| formula | space group | system | functional | result | lab value |
|---|---|---|---|---|---|
| NbI3 | P63/mcm | - | HSE06 hybrid DFT | largest atomic moment 1.24 μB; magnetisation 0.00 T | - |
| Cs<sub>4</sub>TlIn<sub>2</sub> | #87 | no spin | DFT (PBE) | volume 61.1 Å³ per atom | - |
| AlF3 | P6/mmm | - | r2SCAN meta-GGA | formation energy -3.86 eV per atom | AlF3 (hexagonal, R-3c): formation enthalpy -3.9136 eV/atom (298 K) |
| CdMn2S4 | I41/amd | - | r2SCAN+rVV10 | density 4.18 g/cm³; cohesive energy 3.80 eV/atom | - |
| Cs5NaS2 | I4/mcm | - | DFT (PBE) | volume 58.2 Å³ per atom | - |
| tavorite lithium manganese hydroxyphosphate | - | - | r2SCAN meta-GGA | formation energy -2.17 eV per atom | - |
| NaBH4 | F-43m | - | r2SCAN meta-GGA | shear modulus 8 GPa; Young's modulus 21 GPa | - |
| TlTiCl<sub>3</sub> | #2 | - | r2SCAN+U | formation energy -1.61 eV per atom | - |